Computed values

Compound	Case	Method	Remark	Solute contribution to the specific grain boundary resistance [fΩ m²]	Specific resistance (resistance × area) [fΩ m²]	Mean reflection coefficient for electrons [%]	Specific Landauer conductance (per unit area) [×10¹⁵ S/m²]
Al substituting for Ni at the Σ3 (112)[1-10] symmetric tilt grain boundary in CsCl-type NiAl	1.24 solute atoms per nm²	PBEsol + Landauer transport	the same calculation in r2SCAN missed its lab check on pure metals' clean boundaries; may not be converged	0.036	0.316	25.0	0.7887